At the rev-vdW-DF2 level, the band of the O-H stretch of hydrogen-bonded OH bonded to Si (one mode per cell) at the reacting site after the step O-Hf(OMe)3* → O-HfH(OMe)2* + H2C=O (earlier: Hf(OMe)4 monomer binds at O-H and loses OMe as MeOH) on α-cristobalite SiO₂(101) with a single-silanol density of 4.9 nm⁻² (slab model with a cell area of 1.6 nm²) (remark: not checked against measurements; the product may have lower forms) shows an infrared intensity (per cell, field normal to the surface) of 280 km/mol.